{"formula": "ZrPd14Au", "sg": "P4/mmm", "xc": "r2SCAN meta-GGA", "unscreened plasma frequency [eV]": 4.31, "root mean square (RMS) electron velocity on the Fermi surface [×10⁵ m/s]": 3.37, "ρ0λ product [×10⁻¹⁶ Ω m²]": 10.7, "smallest intraband plasma frequency [eV]": 3.74, "plasma frequency along the direction where it is highest [eV]": 4.57, "best-axis ρλ [×10⁻¹⁶ Ω m²]": 9.87}
{"formula": "Bi2NiO6Tl", "sg": "R3, no. 146", "xc": "HSE06 hybrid DFT", "theoretical lowest direct bandgap [eV]": 1.18, "theoretical band gap including spin-orbit coupling [eV]": 0.81}